DFT-r2SCAN predicts that Heusler MnIr<sub>2</sub>Ga has an elastic Debye temperature θ<sub>D</sub> of 360.3 K.
DFT-PBEsol gives La3Pd4Hg4 [Immm] an elastic Debye temperature θ<sub>D</sub> of 158.7 K.
DFT-r2SCAN gives W<sub>2</sub>GaC [R3m, #160] (in the unit cell of Nb<sub>2</sub>GaC) an elastic Debye temperature θ<sub>D</sub> of 315.7 K.
DFT-r2SCAN gives Cs<sub>2</sub>KInF<sub>4</sub> [Cm, #8] an elastic Debye temperature θ<sub>D</sub> of 140.3 K.
DFT-PBEsol predicts that HfNiSi<sub>3</sub> [P2/m, #10] has an elastic Debye temperature θ<sub>D</sub> of 483.5 K.
DFT-r2SCAN gives V<sub>2</sub>Al [I4/mmm, #139] an elastic Debye temperature θ<sub>D</sub> of 601.4 K.
DFT-HSE06 gives Y4AsP2Se [P2/m] an elastic Debye temperature θ<sub>D</sub> of 399.6 K.
DFT-r2SCAN predicts that Ru<sub>2</sub>NiSn<sub>3</sub> [Cmmm, #65] has an elastic Debye temperature θ<sub>D</sub> of 357.1 K.